| crystal | symmetry | functional | remark | result |
|---|---|---|---|---|
| Sr5Mo2N7 | P-1 | r2SCAN | - | clamped-ion dielectric permittivity ε(∞) 5.32; ionic permittivity 9.05; refractive index 2.31; optical anisotropy Δn 0.123; reflectance in the transparent region below the gap 0.156; electronic polarizability 35.2 Å³ per formula unit |
| triclinic Ga(SO₄)F | P-1 | HSE06 | - | clamped-ion dielectric permittivity ε(∞) 2.55; refractive index 1.60; optical anisotropy Δn 0.052; reflectance in the transparent region below the gap 0.053; electronic polarizability 6.53 Å³ per formula unit |
| monoclinic Ag₂Al₂TeS₃ | C2 | HSE06 | - | clamped-ion dielectric permittivity ε(∞) 5.61; refractive index 2.37; optical anisotropy Δn 0.082; reflectance in the transparent region below the gap 0.165; electronic polarizability 27.0 Å³ per formula unit |
| rhombohedral SmZnPO | R-3m | r2SCAN | - | clamped-ion dielectric permittivity ε(∞) 7.79; ionic permittivity 9.93; refractive index 2.79; optical anisotropy Δn 0.158; reflectance in the transparent region below the gap 0.223; electronic polarizability 11.4 Å³ per formula unit |
| Cu2BeSiS4 | I-42m | r2SCAN | - | clamped-ion dielectric permittivity ε(∞) 6.58; ionic permittivity 2.03; refractive index 2.57; optical anisotropy Δn 0.155; reflectance in the transparent region below the gap 0.193; electronic polarizability 20.6 Å³ per formula unit |
| tetragonal Rb₂KNiF₆ | I4/mmm | HSE06 | - | clamped-ion dielectric permittivity ε(∞) 2.21; refractive index 1.49; optical anisotropy Δn 0.021; reflectance in the transparent region below the gap 0.038; electronic polarizability 11.4 Å³ per formula unit |
| trigonal Y₆NiSi₂S₁₄ | P3 | HSE06 | - | clamped-ion dielectric permittivity ε(∞) 6.34; refractive index 2.52; optical anisotropy Δn 0.001; reflectance in the transparent region below the gap 0.186; electronic polarizability 72.4 Å³ per formula unit |
| triclinic Sr₂Cu(SeO₃)₃ | P-1 | HSE06 | - | clamped-ion dielectric permittivity ε(∞) 3.21; refractive index 1.79; optical anisotropy Δn 0.054; reflectance in the transparent region below the gap 0.080; electronic polarizability 22.7 Å³ per formula unit |
| orthorhombic Ba₅HfN₄F₂ | Amm2 | r2SCAN | - | clamped-ion dielectric permittivity ε(∞) 5.40; ionic permittivity 9.78; refractive index 2.32; optical anisotropy Δn 0.097; reflectance in the transparent region below the gap 0.159; electronic polarizability 37.5 Å³ per formula unit |
| trigonal CaBr₂·6H₂O | P321 | r2SCAN and r2SCAN+rVV10 | - | clamped-ion dielectric permittivity ε(∞) 2.58; ionic permittivity 4.25; refractive index 1.60; optical anisotropy Δn 0.046; reflectance in the transparent region below the gap 0.054; electronic polarizability 18.0 Å³ per formula unit |
| monoclinic Y₂NiPdO₆ | P2₁/c | HSE06 | - | clamped-ion dielectric permittivity ε(∞) 5.86; refractive index 2.42; optical anisotropy Δn 0.081; reflectance in the transparent region below the gap 0.172; electronic polarizability 16.7 Å³ per formula unit |
| triclinic V₄O₇ | P-1 | PBEsol+U | - | clamped-ion dielectric permittivity ε(∞) 12.3; ionic permittivity 16.2; refractive index 3.51; optical anisotropy Δn 0.833; reflectance in the transparent region below the gap 0.310; electronic polarizability 21.0 Å³ per formula unit |
| trigonal SrZrV₂O₈ | P-3m1 | r2SCAN | has imaginary modes | clamped-ion dielectric permittivity ε(∞) 3.75; refractive index 1.94; optical anisotropy Δn 0.085; reflectance in the transparent region below the gap 0.102; electronic polarizability 21.5 Å³ per formula unit; max. polar LO freq. 1010 1/cm |
| orthorhombic Dy₂ZnS₄ | Pnma | HSE06 | - | clamped-ion dielectric permittivity ε(∞) 5.23; refractive index 2.29; optical anisotropy Δn 0.013; reflectance in the transparent region below the gap 0.153; electronic polarizability 23.4 Å³ per formula unit |
| orthorhombic Cu₂SiTe₂Se | Cmc2₁ | r2SCAN | - | clamped-ion dielectric permittivity ε(∞) 12.6; ionic permittivity 1.84; refractive index 3.55; optical anisotropy Δn 0.377; reflectance in the transparent region below the gap 0.314; electronic polarizability 27.5 Å³ per formula unit |
| orthorhombic Bi(HSeO₃)(SeO₃) | Cmc2₁ | HSE06 | - | clamped-ion dielectric permittivity ε(∞) 3.19; refractive index 1.79; optical anisotropy Δn 0.232; reflectance in the transparent region below the gap 0.080; electronic polarizability 16.5 Å³ per formula unit |
| BaMo2O2(P2O7)2 | P21/c | HSE06 | - | clamped-ion dielectric permittivity ε(∞) 2.99; refractive index 1.73; optical anisotropy Δn 0.059; reflectance in the transparent region below the gap 0.072; electronic polarizability 29.3 Å³ per formula unit |
| monoclinic ScV₃O₉ | C2/c | HSE06 | - | clamped-ion dielectric permittivity ε(∞) 3.46; refractive index 1.86; optical anisotropy Δn 0.032; reflectance in the transparent region below the gap 0.091; electronic polarizability 23.0 Å³ per formula unit |
| monoclinic GdY₃O₆ | C2 | HSE06 | - | clamped-ion dielectric permittivity ε(∞) 3.56; refractive index 1.89; optical anisotropy Δn 0.000; reflectance in the transparent region below the gap 0.094; electronic polarizability 16.6 Å³ per formula unit |
| orthorhombic CuSbF₇ | Imma | HSE06 | - | clamped-ion dielectric permittivity ε(∞) 1.97; refractive index 1.40; optical anisotropy Δn 0.045; reflectance in the transparent region below the gap 0.028; electronic polarizability 8.23 Å³ per formula unit |
| CaRu2O6 | Pnma | HSE06 | - | clamped-ion dielectric permittivity ε(∞) 9.90; refractive index 3.15; optical anisotropy Δn 0.452; reflectance in the transparent region below the gap 0.268; electronic polarizability 18.6 Å³ per formula unit |
| rhombohedral TlLuS₂ | R-3m | HSE06 | - | clamped-ion dielectric permittivity ε(∞) 6.45; refractive index 2.54; optical anisotropy Δn 0.142; reflectance in the transparent region below the gap 0.189; electronic polarizability 15.4 Å³ per formula unit |
| KFeMo2O8 | C2/c | r2SCAN+U and HSE06 | - | clamped-ion dielectric permittivity ε(∞) 3.32; ionic permittivity 5.41; refractive index 1.82; optical anisotropy Δn 0.115; reflectance in the transparent region below the gap 0.085; electronic polarizability 20.7 Å³ per formula unit |
| monoclinic DyTiO₃Cl | C2/m | r2SCAN | - | clamped-ion dielectric permittivity ε(∞) 4.29; ionic permittivity 15.4; refractive index 2.07; optical anisotropy Δn 0.117; reflectance in the transparent region below the gap 0.122; electronic polarizability 11.1 Å³ per formula unit |
| glaserite-type K₃ErV₂O₈ | P-3m1 | r2SCAN | - | clamped-ion dielectric permittivity ε(∞) 3.16; refractive index 1.78; optical anisotropy Δn 0.009; reflectance in the transparent region below the gap 0.079; electronic polarizability 22.5 Å³ per formula unit; max. polar LO freq. 1011 1/cm |
| monoclinic LaBiSe₃ | P2₁/m | HSE06 | - | clamped-ion dielectric permittivity ε(∞) 10.6; refractive index 3.26; optical anisotropy Δn 0.246; reflectance in the transparent region below the gap 0.281; electronic polarizability 26.6 Å³ per formula unit |
| tetragonal LiTlO₂ | I4₁/amd | r2SCAN | - | clamped-ion dielectric permittivity ε(∞) 5.93; refractive index 2.44; optical anisotropy Δn 0.155; reflectance in the transparent region below the gap 0.175; electronic polarizability 7.09 Å³ per formula unit; max. polar LO freq. 552 1/cm |
| cubic Pb₂NdAl₃O₈ | Pn-3m | r2SCAN | - | clamped-ion dielectric permittivity ε(∞) 3.63; ionic permittivity 10.2; refractive index 1.91; optical anisotropy Δn 0.000; reflectance in the transparent region below the gap 0.097; electronic polarizability 24.3 Å³ per formula unit |
| monoclinic CaVSi₂O₇ | C2 | r2SCAN+U and HSE06 | - | clamped-ion dielectric permittivity ε(∞) 3.59; ionic permittivity 9.48; refractive index 1.89; optical anisotropy Δn 0.067; reflectance in the transparent region below the gap 0.095; electronic polarizability 13.6 Å³ per formula unit |
| monoclinic Na₃Ga(HPO₄)(PO₄)(OH) | C2/m | r2SCAN | - | clamped-ion dielectric permittivity ε(∞) 2.41; refractive index 1.55; optical anisotropy Δn 0.033; reflectance in the transparent region below the gap 0.047; electronic polarizability 14.7 Å³ per formula unit; max. polar LO freq. 3761 1/cm |
| InB5O8(OH)2 | C2 | HSE06 | - | clamped-ion dielectric permittivity ε(∞) 2.91; refractive index 1.71; optical anisotropy Δn 0.053; reflectance in the transparent region below the gap 0.068; electronic polarizability 13.3 Å³ per formula unit |
| hexagonal In₃Ta₃O₆(BO₃)₂ | P-62m | r2SCAN | has imaginary modes | clamped-ion dielectric permittivity ε(∞) 5.37; refractive index 2.32; optical anisotropy Δn 0.054; reflectance in the transparent region below the gap 0.158; electronic polarizability 37.9 Å³ per formula unit; max. polar LO freq. 1333 1/cm |